First-principles data

formula, symmetry, system, theory, remark, result
gas-phase reaction W(SiMe3)Cl5 → WCl5 + SiMe3, -, -, a collision-limit estimate on ωB97M-V//PBE0-D3(BJ), not checked against measurements; spin-orbit coupling is treated only roughly, log10 of an upper bound on the high-pressure rate constant in s⁻¹ (200 °C) 3.0; log10 of an upper bound on the high-pressure rate constant in s⁻¹ (300 °C) 5.7; log10 of an upper bound on the high-pressure rate constant in s⁻¹ (400 °C) 7.7
the gas-phase reaction MoOF4 + SiCl(OSiH3)3 → MoOClF3 + SiF(OSiH3)3, -, second reactant: a molecular model of a chloride; surface modeled: silica, r²SCAN-D4//ωB97X-D3(BJ), not checked against measurements, reaction enthalpy at 298 K -31.7 kJ/mol
AlMe2Cl adsorbed on α-cristobalite SiO2(101) with 4.9 F per nm², -, "coverage 0.61 per nm², intact", RPBE-D3//r²SCAN+rVV10, "not checked against measurements; counts from the monomer, though the vapour can be largely dimers", adsorption energy (negative if bound) -0.44 eV
borophosphosilicate glass with a 3:2:14 molar ratio of boron to phosphorus to silicon (model composition Si28B6P4O75), -, "one NO molecule, TS at the diffusion bottleneck of one supercell, ring containing 5 Si, 1 B, 1 P and 7 O, centred 1.95 Å from the nearest atom of the undistorted network, closest approach N···O 2.36 Å", r²SCAN+rVV10, the glass is a bond-switching model; the search can miss sites where the gas takes an electron or reacts, Bader charge of the molecule -0.05 e; share of the free molecule's spin that stays on it 0.97; bond length in the molecule 1.170 Å; largest displacement of an atom of the glass 0.56 Å; strain energy of the glass 0.32 eV
the aqueous equilibrium [ZrF5(H2O)]⁻ + F⁻ ⇌ [ZrF6]²⁻ + H2O, -, -, r²SCAN-D4/SMD//B3LYP-D4 with no outer waters, the same calculation in ωB97M-V/SMD missed its lab check; the method's mean absolute error on like measurements is 8.8 log units, log10 of the binding constant at 25 °C 16.8
reduced-density amorphous InGaZnO4 (ρ = 4.75 g cm⁻³), -, "O atom (bonded to 2 In and 1 Ga; 3.30 Å from the defect) at an O vacancy holding two H (charge +2; as one H on metal and a hydroxyl; the missing O was bonded to 2 In, 1 Ga and 1 Zn; nearest metals Ga at 1.9 Å, In at 2.2 Å, In at 2.6 Å, Zn at 2.6 Å and Zn at 3.5 Å)", LAK on r²SCAN geometries, such values missed their lab check; a learned potential made the glass, quadrupole coupling C_Q of ¹⁷O -4.99 MHz
Heusler AgAuZn2, -, DFT-r2SCAN optimised crystal structure, r²SCAN + SOC, -, mean Fermi velocity 14.6 ×10⁵ m/s
the gas-phase dissociation GeCp(OH)⁻ (rearranged) → GeCp + OH⁻, -, -, ωB97M-V//ωB97X-D3(BJ), not checked against measurements, dissociation energy at 0 K 2.90 eV
4H-SiC, P63mc, "vacancy of C, 4H polytype, charge +1, spin 1/2, on the quasi-cubic site of C, about Cs symmetry, nucleus: Si with 3 C at 1.86 to 1.90 Å, 3.24 Å from the atom with the most spin, mean of 2 alike", DD-PBE0 on HSE06 geometries, -, net spin on the atom (in its Voronoi cell) 0.142 electrons
cubic boron monoarsenide, F-43m, "substitutional Ru impurity at the B site (RuB), q = +1", HSE06 (partly with r²SCAN force constants) + T-matrix, "not checked against measurements; from a small supercell, whose images affect the defect strongly", resonant phonon-scattering frequency 2.9 THz
gas-phase dissociative electron attachment e⁻ + TiCpH2 → TiCpH⁻ + H, -, -, r²SCAN-D4//ωB97X-D3(BJ), not checked against measurements; a ground state's spin is unsure, thermochemical threshold energy at 0 K 1.94 eV
bare Mo(110) surface, -, "reaction Mo(CO)6 → Mo(CO)5* + CO* at a full inhibitor layer of 1,2,4-triazole (bound by triazole → C2H3N3*; 2.6 per nm²), 1.54 nm² surface unit cell", optB88-vdW//r²SCAN+rVV10, "not checked against measurements; the inhibitors move aside, over an unknown barrier; the top may be a constrained point on the way into the layer", "transition-state energy (relative to the separated reactants) -0.38 eV; shift of the transition-state energy by the inhibitor (inhibited less uninhibited surface, each at its best site) 3.94 eV"
non-crystalline Al2O3 with 7.2 surface OH groups per square nanometer, -, "Mo(CO)6 adsorbed on a full inhibitor layer of aniline (bound by aniline + OH* → C6H6N* + H2O; 4.5 per nm²), less one molecule per cell,, 1.11 nm² surface unit cell", HSE06-D3(BJ)//r²SCAN+rVV10, not checked against measurements; one patch of a glass that a learned potential made; the slab has a lower form, molecular adsorption energy (negative if bound) -0.57 eV
amorphous phase of In-Ga-Zn-O with 4:1:1 cation stoichiometry, -, "O atom (bonded to 3 In and 1 Zn; 3.02 Å from the defect) at an O vacancy holding one H (charge +1; as H on metal; the missing O was bonded to 3 In and 1 Ga; nearest metals In at 2.2 Å, In at 2.3 Å, Zn at 2.8 Å, In at 2.8 Å and Ga at 3.3 Å)", r²SCAN, "not checked against measurements; a learned potential made the glass; without the cell's charged background, about 0.2 eV higher per unit of positive charge; with the core hole its sign may differ", initial-state O 1s binding-energy shift (relative to its element's mean in the defect-free film) 0.08 eV; initial-state O 1s binding-energy shift (relative to the same atom without the defect) 0.12 eV
"hydrogen-covered Si(001) (2×1 reconstruction, lateral strain −3.0%)", -, "neutral Sn atom on Si's site, 2.22 nm² surface cell", r²SCAN+rVV10, "its k-points omit Γ, so the gap may be too wide", "highest occupied level of the slab (with Sn in the top atomic layer, relative to vacuum) -4.87 eV; lowest unoccupied level of the slab (with Sn in the top atomic layer, relative to vacuum) -3.74 eV; highest occupied level of the slab (with Sn in the second atomic layer, relative to vacuum) -4.87 eV; lowest unoccupied level of the slab (with Sn in the second atomic layer, relative to vacuum) -3.74 eV"
gaseous Htfac⁺, -, "doublet, rearranged, cation of: trifluoroacetylacetone (enol)", ωB97X-D3(BJ), -, least positive Hirshfeld charge on one F atom -0.06 e; most positive Hirshfeld charge on one F atom -0.03 e; Hirshfeld spin population on each F atom 0.00
CCN on the (10-15) surface of ruthenium, -, -, rev-vdW-DF2, this method missed its lab check, "formation energy (against CH4(g), NH3(g) and H2(g)) 2.57 eV"
pristine Ir(111), -, "C atom (bonded to H, 2 C and Ru; one of 7 alike) of intact adsorbed Ru(EtCp)2, adsorbed at a surface density of 0.98 × 10¹⁴ per cm²", RPBE ΔSCF on r²SCAN+rVV10 geometries, "not checked against measurements; partly dissociated, with a bond stretched by over 18%; at best metastable, as a reacted form is lower", "core-level C 1s binding-energy shift (relative to C bonded to H, 2 C and Ru in gaseous Ru(EtCp)2, 1.43, 1.43 and 2.18 Å from its heavy neighbours, after adding the adsorbate-free surface's work function) 0.23 eV"
a free-standing (101) film of 5 cation layers cut from tetragonal (P42/nmc) HfO2, -, "indexed on a 3.6 × 3.6 × 5.2 Å cell, with 4 × (O replaced by NH) on each face per 45 Å² cell", r²SCAN+rVV10, not checked against measurements; it may have no barrier to the lower form; only metastable, surface stress along the cell's 7.13 Å edge (positive if tensile) 5.30 N/m; surface stress perpendicular to the cell's 7.13 Å edge (positive if tensile) 5.60 N/m; magnitude of the shear surface stress along the cell's 7.13 Å edge 0.03 N/m
aqueous cleavage of the Si-O bond of Si(OH)2-O in the ring Si(OH)2O(Si(OH)2O)3 (a cluster model of SiO2) by HF with H3O⁺, -, "3 additional explicit water molecules, 1 M preassociated etchant, associative pathway", ωB97M-V/C-PCM//B3LYP-D4, this method missed its lab check, "Gibbs energy of the reactant complex relative to the separated reactants (25 °C) 11.7 kJ/mol; Gibbs energy of the first transition state relative to the separated reactants (Si-F forms and H transfer, 25 °C) 46.4 kJ/mol; Gibbs energy of the first intermediate relative to the separated reactants (adduct, 25 °C) 22.0 kJ/mol; Gibbs energy of the second intermediate relative to the separated reactants (adduct, 25 °C) 33.3 kJ/mol; Gibbs energy of the third transition state relative to the separated reactants (H transfer, 25 °C) 52.5 kJ/mol; Gibbs energy of the third intermediate relative to the separated reactants (adduct, 25 °C) 35.7 kJ/mol"
cubic diamond (carbon), -, "interstitial F atom (F_i), lowest-energy structure on the migration pathway", r²SCAN, this method missed its lab check, "relaxation volume (charge +1, Fermi level at the valence band top) 10.6 Å³; relaxation volume (charge +1, Fermi level at the conduction band bottom) 11.4 Å³"
amorphous phase of In-Ga-Zn-O with 1:3:6 cation stoichiometry, -, "O atom (bonded to 1 In, 1 Ga and 2 Zn; 3.35 Å from the defect) at interstitial H (charge +1; as a hydroxyl; nearest metals Ga at 2.4 Å, Zn at 2.4 Å, Zn at 2.6 Å, Ga at 3.2 Å and Zn at 3.4 Å)", r²SCAN, "not checked against measurements; a learned potential made the glass; without the cell's charged background, about 0.2 eV higher per unit of positive charge; with the core hole its sign may differ", initial-state O 1s binding-energy shift (relative to its element's mean in the defect-free film) 0.33 eV; initial-state O 1s binding-energy shift (relative to the same atom without the defect) 0.36 eV
clean Si(001)-(2×1) surface, -, "band of the P-H stretch of PH2 bonded to Si (2 modes per cell) at the reacting site after the step PH3(g) → PH2* + H* (at the two atoms of one dimer (bare Si and bare C)), 2.4 nm² supercell", rev-vdW-DF2, the product may have lower forms, harmonic wavenumber (intensity-weighted mean) 2258 cm-1
amorphous phase of In-Ga-Zn-O with 10:1:1 cation stoichiometry, -, "O atom (bonded to 3 In and 1 Ga; 2.86 Å from the defect) at an O vacancy holding one H (charge +1; as H on metal; the missing O was bonded to 4 In; nearest metals In at 2.0 Å, In at 2.3 Å, In at 2.6 Å, In at 2.7 Å and Ga at 3.4 Å)", r²SCAN, "not checked against measurements; a learned potential made the glass; without the cell's charged background, about 0.2 eV higher per unit of positive charge; with the core hole its sign may differ", initial-state O 1s binding-energy shift (relative to its element's mean in the defect-free film) 0.07 eV; initial-state O 1s binding-energy shift (relative to the same atom without the defect) 0.26 eV
amorphous In-Ga-Zn oxide (In:Ga:Zn = 3:1:2), -, "In atom (bonded to 6 O; 3.79 Å from the defect) at an O vacancy holding one H (charge +1; as H on metal; the missing O was bonded to 1 In, 1 Ga and 2 Zn; nearest metals Zn at 2.0 Å, Zn at 2.0 Å, In at 2.5 Å, Ga at 2.9 Å and Ga at 3.2 Å)", LAK on r²SCAN geometries, "such values missed their lab check, which had only other elements; a learned potential made the glass; the sign means little, as η is near 1", quadrupole coupling C_Q of ¹¹⁵In -295 MHz
pristine Rh(111), -, "C atom (bonded to 3 C and Ru; C-C 1.45 to 1.51 Å, C-Ru 2.29 Å) of intact adsorbed Ru(EtCp)2, adsorbed at a surface density of 1.01 × 10¹⁴ per cm²", RPBE ΔSCF on r²SCAN+rVV10 geometries, "its lab check passed, but had no case like this; partly dissociated, with a bond stretched by over 18%", "core-level C 1s binding energy (from the Fermi level, calibrated to one measured line) 283.98 eV"
gas-phase reaction AlEt3(SMe2) → AlEt3 + Me2S, -, -, PBE0-D3(BJ), this method missed its lab check, bond dissociation enthalpy at 298 K 78.8 kJ/mol; reaction entropy at 298 K and 1 bar 168 J/(mol K)
"carbon dangling bond (C on a top-layer Si site, with three C neighbors) near the interface between SiO2 and the polar faces of 4H-SiC (model 4)", -, "4H-SiC(0001) Si-face/SiO2, interface no. 1, 1.1 Å on the semiconductor side", r²SCAN, one site in one model; the same calculation in HSE06 failed its lab check, effective correlation energy U (charge 0) 1.83 eV
the aqueous cleavage of the Si-O bond of SiH2(OSiH3)-OSiH3 (a cluster model of hydrogen silsesquioxane) by F⁻, -, "3 further explicit waters, etchant at 1 mol/L, associative path", DLPNO-CCSD(T)/CBS//B3LYP-D4 plus ωB97M-V/SMD solvation, this method missed its lab check, "Gibbs energy of the reactant complex relative to the separated reactants (25 °C) 48.3 kJ/mol; Gibbs energy of the intermediate relative to the separated reactants (adduct, 25 °C) 27.6 kJ/mol; Gibbs energy of the product complex relative to the separated reactants (25 °C) 41.6 kJ/mol"
gas-phase reaction AlH2(CH3) → Al(CH3) + H2, -, -, transition-state theory on ωB97M(2)//PBE0-D3(BJ) with Lindemann falloff, the same calculation in ωB97M-V missed its lab check on main-group rates, "log10 of the rate constant in s⁻¹ (300 °C, in 100 Pa of N2) -14.2"
RhAl (rhodium aluminide), Pm-3m, "freestanding 4 nm thick membrane with (110) surface orientation, made, 19 monolayers", r²SCAN, not checked against measurements, excess energy over the bulk crystal (0 K) 0.081 eV/atom; excess energy per nominal surface area (0 K) 1.96 J/m²
amorphous In-Ga-Zn oxide (In:Ga:Zn = 2:1:2), -, "Zn atom (neighbours O at 1.93, 2.01 and 2.03 Å; H at 1.67 Å; nearest metal Zn at 2.74 Å; 1.67 Å from the defect) at an O vacancy holding one H (charge +1; as H on metal; the missing O was bonded to 1 In, 1 Ga and 2 Zn; nearest metals Zn at 2.0 Å, Zn at 2.0 Å, Ga at 2.2 Å, In at 2.9 Å and Zn at 3.1 Å)", HSE06 ΔSCF on r²SCAN geometries, "not checked against measurements; a learned potential made the glass; includes a lasting rearrangement of the glass; without the cell's charged background, about 0.2 eV higher per unit of positive charge", core-level Zn 2p binding-energy shift (relative to its element's mean in the defect-free film) 0.68 eV